Computed values

compound & case & method & remark & total energy of the corresponding bulk phase relative to the bulk m-phase (P21/c) [meV per cation] \\
\hline
substrate-free HfO₂ film 8 cation layers thick, cut parallel to the (112) plane of the tetragonal P42/nmc crystal & indexed on a 3.6 × 3.6 × 5.2 Å cell, with 3 × (O replaced by 2 F) on each face per 36 Å² cell & one-shot HSE06 on r2SCAN+rVV10 orbitals and geometries & not checked against measurements & 155.5 \\
free-standing (111) slab of cubic (Fm-3m) ZrO₂ with 5 cation layers & with 4 H2O taken up on each face per 45 Å² cell & one-shot HSE06 on r2SCAN+rVV10 orbitals and geometries & not checked against measurements & 174.4 \\
substrate-free Hf₀.₅Zr₀.₅O₂ film 6 cation layers thick, cut parallel to the (001) plane of the tetragonal P42/nmc crystal & indexed on a 3.6 × 3.6 × 5.2 Å cell, Hf and Zr in alternate planes, 2×1 cell, bare & HSE06 on r2SCAN+rVV10 geometries & not checked against measurements & 124.3 \\